Within transition-state theory on HSE06-D3(BJ)//r²SCAN+rVV10, the reaction [C8H17O3P]H* + Ru(EtCp)2 → [C8H17O3P]Ru(EtCp)* + EtCpH (Ru(EtCp)2 = bis(ethylcyclopentadienyl)ruthenium) at a full inhibitor layer of octylphosphonic acid (bound by OctPO3H2 + OH* → PC8H18O3* + H2O; 0.7 per nm²) on methylated amorphous SiO2 (a model of SiOCH), with 2.8 Si-CH3 and 1.4 OH per nm² (1.45 nm² cell, gas at 10 Pa) (remark: not checked against measurements; one patch of a glass that a learned potential made; the separated products may be too high; the slab may have a lower form; with estimated vibrations) is found to have an EA (Arrhenius) for volatile product desorption at 250 °C of 1.47 eV and a log10 of the rate coefficient for desorption of the gaseous product in s⁻¹ at 250 °C of 5.0.